Simulation summary

Calculations on ScInN2 (space group P4/mmm, #123) with PET-MAD-S 1.6 (machine-learned potential) (remark: without LO-TO splitting) yield a highest zone-center phonon frequency of 518 cm-1. Calculations on Pb2TiSnO6 (space group P4/mmm, #123) with DFT-PBEsol (remark: without LO-TO splitting) yield a highest zone-center phonon frequency of 773 cm-1. Calculations on Mg2AsI (space group R3m, #160) (using the Mg2AsBr cell parameters) with vdW-DF (remark: without LO-TO splitting) yield a highest zone-center phonon frequency of 348 cm-1. With DFT-PBE, we obtain for Al2PAs (space group R3m, #160) (remark: without LO-TO splitting) a highest zone-center phonon frequency of 408 cm-1. With MACE-MPA-0 (machine-learned potential), we obtain for FeNi3B4 (space group Pm, #6) (remark: without LO-TO splitting) a highest zone-center phonon frequency of 700 cm-1. Calculations on P2O3 (space group Fd-3m) with CHGNet 0.3.0+D3(BJ) (machine-learned potential) (remark: without LO-TO splitting) yield a highest zone-center phonon frequency of 623 cm-1. With MACE-MPA-0+D3(BJ) (machine-learned potential), we obtain for LuSi2NbO8 (space group I-4m2, #119) (remark: without LO-TO splitting) a highest zone-center phonon frequency of 1020 cm-1. Calculations on TiSnSi2O8 (space group Immm) with rigid-ion Morse (force field) (remark: without LO-TO splitting) yield a highest zone-center phonon frequency of 988 cm-1.